Computed values

- Ge₄Ta₃Y₂ (Pnma, No. 62): DFT (r2SCAN) net magnetic moment μ 0.00 μ_B/atom
- C11b Ge₂Mo: DFT (r2SCAN) net magnetic moment μ 0.00 μ_B/atom
- Co₅Sn₇ (I4mm, No. 107): DFT (r2SCAN) net magnetic moment μ 0.00 μ_B/atom
- alpha-AlBaCaF₇: r2SCAN+rVV10 net magnetic moment μ 0.00 μ_B/atom
- Mg₃N₄U (P2/c, No. 13): hybrid DFT (HSE06) net magnetic moment μ 0.00 μ_B/atom
- La₂Ni₂Sn (Immm, No. 71): DFT (r2SCAN) net magnetic moment μ 0.00 μ_B/atom
- low-pressure BMg₃N₃: PBE0 net magnetic moment μ 0.00 μ_B/atom
- BaNd₂S₄ (Pnma, No. 62): DFT (r2SCAN) (remark: 4f moments left out) net magnetic moment μ 0.00 μ_B/atom
- Eu₃Rh (Pnma, No. 62): DFT (r2SCAN) net magnetic moment μ 5.50 μ_B/atom
- Hf₃Y (Pm3̄m, No. 221): DFT (r2SCAN) (remark: the magnetic order is undecided) net magnetic moment μ 0.16 μ_B/atom
- MnGa (R-3m): DFT (r2SCAN) net magnetic moment μ 0.00 μ_B/atom
- HgZn3Te4 (Pmn21): DFT (r2SCAN) net magnetic moment μ 0.00 μ_B/atom
- Al₂Mg₂S₅ (P3̄m1, No. 164): DFT (r2SCAN) net magnetic moment μ 0.00 μ_B/atom
- Ag₇Ga₈S₃₂TlZn₁₆ (I4̄2m, No. 121): r2SCANh net magnetic moment μ 0.00 μ_B/atom
- Pt₃S₄Sm (Pm3̄n, No. 223): DFT (r2SCAN) (remark: 4f moments left out) net magnetic moment μ 0.00 μ_B/atom
- Zr4RhCu (P4/mmm): DFT (r2SCAN) net magnetic moment μ 0.00 μ_B/atom
- β-O₄SrU: DFT (PBEsol) net magnetic moment μ 0.00 μ_B/atom
- NiAs2 (Pbca): DFT (r2SCAN) net magnetic moment μ 0.00 μ_B/atom
- Mg₆Pb₂Si (Immm, No. 71): DFT (r2SCAN) net magnetic moment μ 0.00 μ_B/atom
- wolframite-type MnMoO₄: r2SCAN+rVV10 net magnetic moment μ 0.00 μ_B/atom
- CuORb (I4/mmm, No. 139): hybrid DFT (HSE06) net magnetic moment μ 0.00 μ_B/atom
- AlC₃Ho₃ (P3m1, No. 156): r2SCAN+D4 (remark: 4f moments left out; the magnetic order is undecided) net magnetic moment μ 0.00 μ_B/atom
- AlHoTc (Imma, No. 74): DFT (r2SCAN) (remark: 4f moments left out) net magnetic moment μ 0.00 μ_B/atom
- CrMoO4 (Cmmm): DFT (r2SCAN) net magnetic moment μ 0.00 μ_B/atom